Formula  System  Method  Remark  Result
Si0.5Ge0.5(100), with OH on each dimer's Si and H on its Ge, on alternate sides of the row  recoil ejection of OH from the surface, recoil group: whole OH, direction: outward normal, surface attachment: 1 O-Si bond, depth of group's O below highest atom: 0.57 Å, cell: 1.22 nm², temperature: 0 K  r2SCAN molecular dynamics  not checked against measurements; the threshold for a recoil of one of its atoms alone could be quite different  recoil ejection threshold 5.67 eV; ratio of threshold recoil energy to frozen-atom removal energy 1.20
SiHCl3 adsorbed on Si-terminated tetragonal MoSi2(112) precovered with 16.9 F per nm²  1.24 nm² cell  optB88-vdW//rev-vdW-DF2  the same calculation in rev-vdW-DF2 missed its lab check on clean surfaces; the surface itself rearranges; may include a further rebuilding of the surface  energy of adsorption (negative = exothermic) -0.53 eV; shift in adsorption energy vs. the clean surface (positive if weaker) -0.03 eV
free-standing α-Al$_{2}$O$_{3}$ in the corundum structure (R-3c, (0001) slab, thickness = 8 cation layers)  planes indexed using lattice constants 4.8, 4.8, 13.0 Å, after adsorption of 1 HCl on each face of the 20 Å² cell  r2SCAN+rVV10  not checked against measurements  surface stress σ$_{s}$ parallel to the 4.75 Å side of the cell (+ tensile, − compressive) -1.67 N/m; surface stress σ$_{s}$ perpendicular to the 4.75 Å cell vector (negative if compressive) -2.83 N/m; magnitude of the surface shear stress along the 4.75 Å cell edge 0.30 N/m
the reaction CH3C(C)CH3* → CH3C(C)CH2* + H* on W(110)  -  rev-vdW-DF2  not checked against measurements  reaction energy with each species adsorbed separately -0.70 eV
clean GaN(0001)-2×2 with Ga adatoms  neutral Mg atom on Ga's site, 1.05 nm² cell  rev-vdW-DF2//r2SCAN+rVV10  r2SCAN+rVV10 missed its lab check; the polar slab has an unscreened field  segregation energy from the fifth atomic layer to an adatom's place (negative if favourable) 0.72 eV; segregation energy from the fifth atomic layer to the top atomic layer (a site that bears an adatom) (negative if favourable) -0.36 eV; segregation energy from the fifth atomic layer to the top atomic layer (a threefold site) (negative if favourable) -0.57 eV; fifth-to-third atomic layer segregation energy ΔE$_{seg}$ (negative when energetically favored) -0.18 eV
4H-SiC(000-1) with bilayer-height steps and H termination away from the reaction site  reaction SiH2(g) → SiH2* (addition to dangling bonds; one Si atom bonds to the bare site) at a bare Si atom at a step's edge, H on an adjacent Si, 2.62 nm² surface cell  ωB97M-V//r2SCAN+rVV10  not checked against measurements; a structure isn't fully relaxed  energy of the product relative to the separated reactants -2.52 eV
an isolated pair of neutral Ge and Rh atoms  lowest electronic state found, relative to the separate atoms  scalar-relativistic r2SCAN  not checked against measurements  interatomic potential at 0.3 Å 8996.6 eV; interatomic potential at 0.35 Å 6010.2 eV; interatomic potential at 0.4 Å 4182.9 eV; interatomic potential at 0.45 Å 3025.0 eV; interatomic potential at 0.5 Å 2170.7 eV; interatomic potential at 0.6 Å 1142.5 eV
bare Si(001)-(2×1) surface, biaxial strain −3.0%  reaction In (adatom) + Si (top layer) → In (top layer) + Si (adatom) (an adatom's exchange into the top layer), 2.22 nm² surface cell  r2SCAN+rVV10  not checked against measurements; its electronic state is in doubt  reaction energy for forming the product at the most favourable site found 0.99 eV
dehydrated amorphous SiO$_{2}$ with strained, exposed Si sites and 1.4 free OH/nm²  F atom (in C4F6; bonded to C; F-C 1.36 Å; one of 4 alike) of reacted hexafluorobutadiene (inserted into a surface Si-O bond), θ = 0.69 nm⁻²  r2SCAN ΔSCF on r2SCAN+rVV10 geometries  its lab check passed, but had no case like this; one small patch, and a learned potential made the glass; the surface is metastable, as it has a lower form; other products may be lower  F 1s XPS peak position on a binding-energy scale zeroed at the adsorbate-free surface's vacuum level and calibrated with one measured line 693.16 eV
decomposition of surface-bound Mo(C$_{6}$H$_{6}$)$_{2}$ to surface-bound Mo(C$_{6}$H$_{6}$) and C$_{6}$H$_{6}$ on silicon-terminated Mo$_{3}$Si(110)  -  optB88-vdW//rev-vdW-DF2  the same calculation in rev-vdW-DF2 missed its lab check; the path may rise further; only an estimate, as no saddle converged  intrinsic activation energy of the surface step, from the adsorbed reactant 2.22 eV; E$_{TS}$ relative to the gas-phase reactant 1.12 eV
amorphous In-Ga-Zn oxide (In:Ga:Zn = 2:2:1)  O atom (bonded to 1 In and 2 Ga at 1.85 to 2.11 Å), defect-free, quenched sample 7  HSE06 on r2SCAN geometries  such values missed their lab check; a learned potential made the glass  ¹⁷O C_Q 4.84 MHz
an intermediate of the gas-phase ligand exchange Mo(CH2CHCH2)Cp(CO)2 + BH3 → MoHCp(CO)2 + BH2CH2CHCH2  singlet, with both the old and the new bonds  ωB97X-D3(BJ)  -  molybdenum–carbon distance for the bond that the reaction cleaves 2.29 Å; Mo-C Mayer bond order (bond broken by the reaction) 1.28; boron–hydrogen distance for the bond that the reaction cleaves 1.37 Å; B-H Mayer bond order (bond broken by the reaction) 0.41; Mo–H distance (bond formed in the reaction) 1.81 Å; bond order (Mayer) of the Mo–H bond formed on going from reactants to products 0.49
Si(111), with one H on each top Si atom  etch step (*Si)2SiF2 + HCl(g) → (*Si)SiClF2 + *SiH (HCl breaking the Si-Si back bond; once the site has reacted with 1 HF), 1.15 nm² cell  HSE06-D3(BJ)//r2SCAN+rVV10  not checked against measurements  adsorption energy of the unreacted molecule (negative = exothermic) -0.23 eV; E(product) − E(separated reactants) -0.61 eV
bare Co(0001)  O atom (bonded to 3 Co of the surface; one of 3 alike) of reacted O3 (split into 3 × O (on Co)), coverage 1.19 per nm²  r2SCAN ΔSCF on r2SCAN+rVV10 geometries  not checked against measurements; other products may be lower  shift in the oxygen 1s binding energy with respect to oxygen bonded to oxygen in gaseous O$_{3}$, once the adsorbate-free surface's work function is added -7.52 eV; O 1s BE shift due to initial-state effects (reference: O attached to one O in an isolated O$_{3}$ molecule, after addition of the work function of the surface without adsorbate) -2.45 eV; core-hole screening component of the O 1s XPS shift relative to O-bonded O in gaseous O$_{3}$ after adding the work function of the surface without the adsorbate -5.07 eV
the gas-phase dissociative electron attachment e⁻ + HNSi → NH + Si⁻  parent molecule: iminosilylene  r2SCAN-D4//ωB97X-D3(BJ)  not checked against measurements  thermochemical threshold at 0 K 4.79 eV
a-InGaZnO (In:Ga:Zn = 3:1:2)  O atom (bonded to 2 In, 1 Ga and 1 Zn; 2.68 Å from the defect) at interstitial H (charge -1; as H on metal; nearest metals Zn at 1.8 Å, In at 1.9 Å, Zn at 2.5 Å, In at 2.7 Å and Ga at 3.3 Å)  r2SCAN  such values missed their lab check; a learned potential made the glass; usually not the lowest form at this charge; includes a lasting rearrangement of the glass  ¹⁷O C_Q -2.81 MHz; quadrupole asymmetry parameter η 0.77